HSE06 (partly with r²SCAN force constants) + T-matrix and Boltzmann transport predicts that calcium incorporated on the gallium sublattice in zinc-blende GaAs (F-43m) (-1 charge state, 1 × 10²⁰ defects per cm³, at 300 K within the relaxation time approximation, excluding scattering by free carriers) (remark: the same calculation in r2SCAN missed its lab check on dopants that give free carriers; the defect's scattering is probably a little low; from a small supercell, whose images affect the defect strongly) has a frequency below which phonons contribute 50% of κL of 2.2 THz and a Λph at 50% cumulative κph of 94 nm. HSE06 (partly with r²SCAN force constants) + T-matrix and Boltzmann transport gives phosphorus incorporated on the arsenic sublattice in zinc-blende InAs (defect charge q = 0, n_def = 1 × 10^20 cm^-3, T = 300 K, RTA solution) (remark: the same calculation in r2SCAN missed its lab check) a frequency below which phonons contribute 50% of κL of 1.1 THz and a Λph at 50% cumulative κph of 440 nm. PBEsol (partly with r²SCAN force constants) + T-matrix and Boltzmann transport gives indium incorporated on the gallium sublattice in corundum-type Ga2O3 (defect charge q = 0, n_def = 1 × 10^20 cm^-3, T = 300 K, RTA solution) (remark: the same calculation in r2SCAN missed its lab check) a frequency below which phonons contribute 50% of κL of 2.5 THz and a Λph at 50% cumulative κph of 62 nm. r²SCAN + T-matrix and Boltzmann transport gives interstitial Al in zinc-blende InP (F-43m) (charge +3, no free-carrier scattering, 1e20 defects/cm³, 300 K, relaxation-time approximation) (remark: this method missed its lab check on dopants that give free carriers; the defect's scattering is probably a little low) a frequency below which phonons contribute 50% of κL of 0.98 THz and a Λph at 50% cumulative κph of 810 nm.